CCC(C)O adsorbed on Ru(10-11)
functional: RPBE//rev-vdW-DF2
remark: the same calculation in rev-vdW-DF2 missed its lab check
ΔE_form with CH4, H2O and H2 gases as the energy reference: 6.50 eV

monoclinic HfO2(001) (aminated, bridging NH2: 3.8 nm⁻², bridging OH: 3.8 nm⁻²), reaction O-H* + SiMe3(NMe2) → O-SiMe3* + HNMe2 (SiMe3(NMe2) = (dimethylamino)trimethylsilane), 1.06 nm² supercell, gas pressure 10 Pa
functional: transition-state theory on rev-vdW-DF2//r²SCAN+rVV10
remark: this method missed its lab check on sticking probabilities; a lower path may exist; the slab has a lower form; with estimated vibrations
log10 of the rate constant from the adsorbed state in s⁻¹ at 250 °C: -8.9

NiSi in Pnma, Sn migration by the vacancy mechanism, on Si's site, paired with a vacancy of Si, axes b < a < c
functional: RPBE on r²SCAN geometries
remark: not checked against measurements
binding energy of the solute–vacancy pair (positive values mean binding): 0.34 eV

amorphous InGaZnO4, Zn atom (bonded to 4 O; 3.49 Å from the defect) at an O vacancy holding two H (charge 0; as two H on metals; the missing O was bonded to 2 Ga and 1 Zn; nearest metals Ga at 1.9 Å, Zn at 2.1 Å, Ga at 2.5 Å, Ga at 3.1 Å and Zn at 3.4 Å)
functional: DFT (r2SCAN)
remark: such values missed their lab check; a learned potential made the glass
nuclear quadrupole coupling constant C_Q of ⁶⁷Zn: 16.5 MHz
η (EFG): 0.57

COH adsorbed on Pt(111)
functional: rev-vdW-DF2
net adsorbate charge (Bader partitioning of the electron density): -0.03 e
adsorption-induced work function shift Δφ for a surface area of 1.29 nm² per adsorbate: -0.37 eV
top harmonic vibrational frequency of the adsorbed species: 3548 cm⁻¹

gaseous TiCpMe, name: (cyclopentadienyl)(methyl)titanium
functional: CCSD(T)//ωB97X-D3(BJ)
remark: not checked against measurements
IP_vert: 6.39 eV
IE_ad: 6.27 eV
vertical first electron affinity: 0.17 eV

beta-trisilicon tetranitride, C-for-N substitution complexed with a C-for-Si substitution, charge 0, spin 1/2, on the N site with 3 Si at a mean 1.73 Å, about Cs symmetry, nucleus: Si with 3 N at 1.72 to 1.75 Å and 1 C at 1.86 Å, 1.86 Å from the atom with the most spin
functional: hybrid DFT (HSE06)
Voronoi spin population of the atom: 0.018 electrons
PAW-sphere s spin population of the atom: -0.004 electrons
p contribution to the site's PAW-sphere spin magnetisation: -0.005 electrons
Nd↑ − Nd↓ in the atom's PAW sphere: 0.010 electrons

a-Al2O3 slab with 7.2 surface OH per nm², reaction O-H* + MoCl5 → O-MoCl4* + HCl at a full inhibitor layer of butyl(dimethylamino)dimethylsilane (bound by SiMe2(nBu)(NMe2) + H* → SiC6H15* + C2H7N; 2.7 per nm²), less one molecule per cell,, 1.11 nm² of surface per supercell
functional: r²SCAN+rVV10
remark: an unconfirmed saddle; one patch of a glass that a learned potential made; the reference layer relaxed to a lower form; the slab has a lower form
TS bond length of the reacting H–Cl pair: 1.52 Å
TS bond length of the reacting Mo–O pair: 1.93 Å
TS bond length of the reacting O–H pair: 1.27 Å
TS bond length of the reacting Mo–Cl pair: 2.69 Å

amorphous SiO2 after drying, with 1.4 free OH/nm² and exposed, strained Si centers, C atom (bonded to H, N and C, and to Si of the surface) of intact adsorbed pyrrole, adsorption density 0.69 nm⁻²
functional: PBEsol ΔSCF on r²SCAN+rVV10 geometries
remark: its lab check passed, but had no case like this; one small patch, and a learned potential made the glass; the surface is metastable, as it has a lower form
binding energy Eb of the carbon 1s level with respect to the vacuum level of the surface without adsorbates (calibrated to one measured line): 292.15 eV

gaseous VH(SiH3O)Cl3
functional: ωB97X-D3(BJ)
μ_tot: 2.57 D

the reaction Rh(cod)(Cp)* + O* → Rh(cod)* + cyclo[CH(O)CHCHCHCH]* on Rh(111), cod: 1,5-cyclooctadiene
functional: harmonic transition-state theory on optB88-vdW//rev-vdW-DF2
remark: the same calculation in rev-vdW-DF2 missed its lab check on barriers; only an estimate, as no saddle converged
log10 of the forward rate constant in s⁻¹ at 200 °C, per site at unit coverages: 2.6
log10 of the forward rate constant in s⁻¹ at 300 °C, per site at unit coverages: 4.4
log10 of the forward rate constant in s⁻¹ at 400 °C, per site at unit coverages: 5.6
log10 of the backward rate constant in site⁻¹ s⁻¹ at 300 °C and unit coverages: -5.1

polar orthorhombic (Pca21) HfO2 with Mg on 3.12% of the cation sites and compensating vacancies on 1.56% of the O sites, (111) film at +1% biaxial strain, one quasi-random Hf31MgO63 cell, single domain, axis 1 the long one and 3 along the polarization as counted from fluorite
functional: r²SCAN+rVV10
clamped-ion term e33^(0): 0.58 C/m²
internal-strain contribution to the piezoelectric constant e33: -1.79 C/m²
frozen-ion elastic constant C33: 438 GPa

amorphous In2O3, In atom (neighbours O at 2.12, 2.15, 2.17, 2.17, 2.18 and 2.20 Å; nearest metal In at 3.15 Å; 2.85 Å from the defect) at interstitial H (charge +1; as a hydroxyl; nearest metals In at 2.5 Å, In at 2.6 Å, In at 2.7 Å, In at 2.7 Å and In at 2.7 Å)
functional: HSE06 on r²SCAN geometries
remark: such values missed their lab check, which had only other elements; a learned potential made the glass
C_Q(¹¹⁵In): -110 MHz
η (EFG): 0.44

Cu_4 on clean MgO(100), best structure from the search, no reaction with the substrate
functional: DFT (PBEsol)
remark: the same calculation in r2SCAN+rVV10 missed its lab check
energy released per atom when isolated adatoms aggregate into the cluster (positive if exothermic): 1.16 eV
detachment energy of one atom to an isolated adatom: 1.84 eV
energy per atom relative to the bulk metal: 1.69 eV
E_bind per atom, free-atom reference (positive = stable): 2.39 eV
energy required to break up into separate 2- and 2-atom clusters on the surface: 1.41 eV

amorphous In-Zn oxide (In:Zn = 2:1), O atom (bonded to 3 In and 1 Zn; 2.80 Å from the defect) at interstitial H (charge -1; as H on metal; nearest metals Zn at 1.7 Å, In at 2.0 Å, Zn at 2.7 Å, In at 2.8 Å and In at 3.2 Å)
functional: DFT (r2SCAN)
remark: not checked against measurements; a learned potential made the glass; usually not the lowest form at this charge; without the cell's charged background, about 0.2 eV higher per unit of positive charge; with the core hole its sign may differ
O 1s binding energy shift without final-state effects, relative to the O average in the defect-free film: 0.25 eV
defect-induced initial-state shift in the O 1s binding energy of the same atom: -0.02 eV

isolated system of one neutral selenium atom and one neutral mercury atom, lowest-energy state found, separate α and β spatial orbitals
functional: scalar-relativistic r²SCAN
⟨S²⟩(R = 1.4 Å): 0.00
⟨S²⟩(R = 1.5 Å): 0.00
⟨S²⟩(R = 1.6 Å): 0.00
⟨S²⟩(R = 1.8 Å): 0.00
⟨S²⟩(R = 2 Å): 0.00
⟨S²⟩(R = 2.2 Å): 0.00